DFT results

At the WC level, H8N2ClF (F-43m) (at 2.5 GPa) shows a volume of 7.1 Å³/atom.
At the r2SCAN+rVV10+SOC level, triclinic C₁₈H₁₄O₂Se₂ (#2) (remark: doubtful) shows a mean electron mass of 1.17 m_e.
According to HSE06 hybrid DFT, monoclinic HgAsP (#5) (-2.4% uniaxial strain along [010]) has a calculated band gap of 0.00 eV.
At the SOGGA level, InGeS3 (C2/m) (at 1 GPa) shows a calculated band gap of 0.62 eV.
At the DD-r2SCANH level, C7H9N (Fdd2) shows a calculated band gap of 7.17 eV.
At the SevenNet-l3i5 (machine-learned potential) level, rhombohedral LuAuO₂ (#166) shows an elastic constant C44 of 11.58 GPa and a Poisson's ratio (Hill average) of 0.391.
According to r2SCAN meta-GGA, cubic Ca₂ScTaO₆ (#225) (remark: doubtful) has a hole mass (harmonic mean over directions) of 1.283 m_e.
According to r2SCAN meta-GGA, hexagonal LiICl₂ (#194) has an energy of formation of -1.13 eV/atom.
According to r2SCAN+D4, InGaZnO4 (R3m) (+1.5% biaxial strain in the (11-20) plane) has a hole mass (harmonic mean over directions) of 1.208 m_e.
According to HSE12s, triclinic C₇H₆N₄Se₃ (#2) (on the lattice of C7H6N4S3) has a calculated smallest direct gap of 2.206 eV and a hole mass (harmonic mean over directions) of 2.580 m_e.
At the rVV10 level, hexagonal FeCo₄Pt (#191) shows an energy of formation of 0.00 eV/atom.
According to r2SCAN meta-GGA, Ag2CuIn (P3m1) (at 16 GPa) has a volume of 15.4 Å³/atom.
According to MACE-MPA-0 (machine-learned potential), tetragonal Cu₄Se₃ (#141) has a shear modulus (Hill average) of 5.41 GPa, a Young's modulus (Hill average) of 15.65 GPa, an elastic constant C11 of 57.83 GPa, an elastic constant C12 of 28.71 GPa, an elastic constant C13 of 58.04 GPa and an elastic constant C33 of 116.8 GPa.
According to DFT (PBEsol), monoclinic Li₅SbO₄ (#12) has an energy of formation of -1.67 eV/atom.
At the r2SCAN meta-GGA level, trigonal CdZn₅Se₄Te₂ (#157) (on the lattice of MgZn5Se4Te2) shows a hole mass (harmonic mean over directions) of 0.299 m_e.
According to vdW-DF-cx, tetragonal MgLi₂SiTe₄ (#121) (remark: doubtful) has a hole mass (harmonic mean over directions) of 0.987 m_e.